With r²SCAN, we obtain for a Ga atom (bonded to 5 O; 3.94 Å from the defect) at an O vacancy (charge 0; the missing O was bonded to 1 In, 1 Ga and 2 Zn; nearest metals Ga at 1.6 Å, Zn at 1.9 Å, Zn at 2.5 Å, In at 2.5 Å and Ga at 3.5 Å) in a-InGaZnO₄ (cooling rate 3 K/ps) (remark: such values missed their lab check; a learned potential made the glass) a quadrupole coupling C_Q of ⁷¹Ga of 18.6 MHz and a field-gradient asymmetry η of 0.52.
Calculations on an ordered monolayer of the silanetriol C11H26O4Si (O-H* + R-Si(OH)3 → O-Si(OH)2R* + H2O, R = 11-hydroxyundecyl) on silanol-terminated (101) alpha-cristobalite SiO₂ with 4.9 Q³ Si-OH sites per nm² (1-molecule cell, 2.45 molecules/nm²) with r2SCAN+rVV10 on rev-vdW-DF2 geometries (remark: not checked against measurements; the silanes aren't cross-linked) yield a reaction energy per molecule (from the uncoated surface and the gas, negative if favourable) of -1.63 eV.
Calculations on single Ir atom on free-standing ML 1T-PtS₂ with a top-bottom S vacancy pair at the shortest possible separation (adsorption site, 46-atom periodic sheet) with r2SCAN+rVV10 yield a highest filled level relative to the vacuum (on the atom's side) of -5.90 eV and a lowest empty level relative to the vacuum (on the atom's side) of -5.11 eV.